Computed values

Compound & Symmetry & Case & Method & Remark & Substitution energy [eV] \\
\hline
B2 IrAl & Pm$\bar{3}$m & Sn-for-Ir substitution, site fraction 1/16 & r2SCAN meta-GGA & - & 4.96 \\
PbSn2HgTe4 & Pmmm & Au substituting for Sn, 1 in 8 & r2SCAN meta-GGA & doubtful: the cells may differ in a second way, such as a distortion that only some of them made, so their differences needn't come from the stated change & 0.96 \\
Hf2Nb2In & I4/mmm & Sn substituting for In, 1 in 5 & HSE06 hybrid DFT & - & -0.33 \\
zinc-blende AlAs & F-43m & Cl substituting for As, 1 in 27 & MACE-MPA-0 (machine-learned potential) & - & 0.20 \\
barium strontium arsenide Ba$_{3}$SrAs & R$\bar{3}$m & La-for-Ba substitution, site fraction 1/21 & HSE06 hybrid DFT & doubtful: it includes the strain energy of another functional's geometry & 0.16 \\
Ti3PtC2 & P63/mmc & B substituting for C, 1 in 16 & TM & doubtful: it includes the strain energy of another functional's geometry & 1.28 \\
Ti5Ge3 & P63/mcm & Pt substituting for Ti (8-fold site), 1 in 20 & DFT (PBEsol) & - & 0.86 \\
NbNiSn intermetallic & P6$_{3}$/mmc & Sb-for-Sn substitution, site fraction 1/12 & optB88-vdW & doubtful: it includes the strain energy of another functional's geometry & 0.13 \\
PdSi$_{3}$P$_{4}$ & I$\bar{4}$2m & As-for-Si substitution (site 1 of 2), site fraction 1/12 & DFT (PBEsol) & - & 1.69 \\
Zn4SSe3 & I-42m & Br substituting for Se (site 2 of 2), 1 in 12 & PET-OMat-S+D3(BJ) (machine-learned potential) & - & 0.52 \\
barium copper phosphide Ba$_{2}$Cu$_{6}$P$_{3}$ & P$\bar{6}$2m & La-for-Ba substitution, site fraction 1/6 & DFT-LDA & doubtful: it includes the strain energy of another functional's geometry & -0.72 \\
MAX-phase Mo$_{2}$GaC & - & Ta-for-Mo substitution, site fraction 1/16 & HSE06 hybrid DFT & - & -0.94 \\
monoclinic lutetia & - & P-for-O substitution (site 2 of 5), site fraction 1/18 & HSE06 hybrid DFT & - & 7.53 \\
barium manganese iron phosphide BaMnFeP$_{2}$ & I$\bar{4}$m2 & Cl-for-P substitution, site fraction 1/10 & r2SCAN meta-GGA & doubtful & 0.66 \\
calcium iridate & Cmcm & Se-for-O substitution (4-fold site), site fraction 1/18 & DFT (PBEsol) & - & 4.61 \\
Pt5Pd2Zn & I4/mmm & Au substituting for Pt (next to 8 Pt and 4 Zn), 1 in 25 & DFT-LDA & doubtful: it includes the strain energy of another functional's geometry & 0.54 \\
chalcopyrite MgSiAs2 & I-42d & Mn substituting for Si, 1 in 8 & DFT (PBEsol) & - & 1.48 \\
Zn$_{2}$Si$_{3}$O$_{8}$ & C2/m & S-for-O substitution (site 1 of 4), site fraction 1/24 & SevenNet-0 (machine-learned potential) & - & 3.23 \\
PtPd$_{12}$In$_{3}$ intermetallic & P4/mmm & Cd-for-In substitution (site 1 of 2), site fraction 1/6 & PET-OMat-S (machine-learned potential) & - & 0.80 \\
HMnCl$_{3}$ & - & In-for-Mn substitution in a sheet, site fraction 1/6 & r2SCAN+rVV10 & not the ground state & 1.96 \\
CaInGe & P63/mmc & Ba substituting for Ca (next to 6 Ge), 1 in 12 & DFT (PBEsol) & - & -0.25 \\
MgYbGa$_{4}$ intermetallic & P$\bar{6}$m2 & Ca-for-Yb substitution, site fraction 1/6 & HSE06 hybrid DFT & doubtful: it includes the strain energy of another functional's geometry & 0.13 \\
MgZr3Ti2 & P4/mmm & In substituting for Mg, 1 in 4 & MACE-MPA-0 (machine-learned potential) & - & -0.80 \\
zinc-blende gallium nitride & F$\bar{4}$3m & vanadium-for-Ga substitution, site fraction 1/16 & r2SCAN meta-GGA & - & 0.02 \\
tetragonal YC2 & I4/mmm & O substituting for C, 1 in 16 & SCAN+rVV10 & doubtful: it includes the strain energy of another functional's geometry & -2.49 \\
Pd$_{12}$In$_{3}$Sn intermetallic & P4/mmm & Pb-for-In substitution (site 1 of 2), site fraction 1/6 & r2SCAN meta-GGA & - & 0.64 \\
scandium indium sulfide ScInS$_{3}$ & Cc & P-for-S substitution (next to 2 In and 1 Sc), site fraction 1/18 & SevenNet-l3i5+D3(BJ) (machine-learned potential) & - & 2.13 \\
BeSnPAs & I2$_{1}$2$_{1}$2$_{1}$ & Ga-for-Sn substitution, site fraction 1/8 & r2SCAN meta-GGA & doubtful & -0.05 \\
Y$_{4}$Pd$_{2}$Ag intermetallic & R$\bar{3}$m & In-for-Pd substitution, site fraction 1/8 & r2SCAN meta-GGA & - & 0.50 \\
ThMn12 & I4/mmm & Fe substituting for Mn (14-fold site), 1 in 24 & SevenNet-l3i5 (machine-learned potential) & - & 0.02 \\
Y4ZrSi3 & P-31m & V substituting for Zr, 1 in 4 & r2SCAN meta-GGA & - & 1.31 \\
GeSi2C2Sn & P63mc & As substituting for Sn, 1 in 8 & DFT (PBEsol) & - & 1.24 \\